Nb5WPtAl (Pmm2) | PET-OMat-S (machine-learned potential) | volume 17.3 Å³ per atom
ordered PbSe₀.₇₅Te₀.₂₅ (Imm2), (100) face, d_slab = 6.2 Å | GGA-PBEsol | electron affinity 3.39 eV
intermetallic Nb₂Co₂In (P4/mbm) | r²SCAN | density of states within about 0.2 eV of the Fermi level 0.704 states/eV per atom
PbCd4Te5 (Imm2) | HSE | calculated band gap 1.81 eV
intermetallic Hf₂Zr₂Al₃ (Cmmm), neutral vacant Zr site (VZr), 28-atom cell, μ_i = μ_i(pure element) | r²SCAN | formation energy 4.12 eV
barium gallium oxide (BaGa₄O₇) (Pmn2₁), Al substitutional on Ga (AlGa) (site 1 of 2), 1 out of 16 | r²SCAN (remark: doubtful: the cell isn't fully relaxed) | substitution energy -3.03 eV
lanthanum platinum copper germanide (La₂PtCuGe₄) (Amm2), (010) face, d_slab = 4.3 Å | GGA-PBEsol | calculated band gap 0.00 eV
Fe3Ir (Pmmn), (100) surface, 6.0 Å film | HISS | net magnetic moment 2.57 μB per atom
yttrium scandium gallium oxide (YSc₅Ga₆O₁₈) (P3) | HSE | density 5.076 g/cm³ | mean distance to the nearest neighbour 1.968 Å | lattice constant a 5.778 Å | lattice constant c 11.54 Å | mean distance from Y to its 7 nearest neighbours 2.294 Å | mean distance from Sc to its 7 nearest neighbours 2.198 Å
Hf5ZrRu6 (Cmmm), (010) surface, 20.5 Å film | GAM (remark: doubtful: it includes the strain energy of another functional's geometry) | surface energy 2.74 J/m²
Ta10Ga6C (P-31m) | HISS | density of states within about 0.4 eV of the Fermi level 0.354 states/eV per atom
ordered In₀.₃₇₅Ga₀.₆₂₅P₀.₈₇₅As₀.₁₂₅ (Pmm2), Zn substitutional on Ga (ZnGa) (site 4 of 5), 1 out of 10 | HSE | calculated widest gap near the Fermi level 1.391 eV | calculated gap between filled and empty levels 0.000 eV
NbOBr2, sheet | r²SCAN | ionization potential 5.95 eV
MnCuRbTeS (C222₁) | HSEsol (remark: not the ground state) | calculated band gap 2.00 eV
PtVSe₃Te (Pm), ultrathin sheet, 1-layer | LDA | net magnetic moment 0.14 μB per atom
GaIn₅P₄As₂ (P4̄m2), S substitutional on P (SP) (next to 4 In), 1 out of 8 | HSE | calculated widest gap near the Fermi level 0.725 eV | calculated gap between filled and empty levels 0.000 eV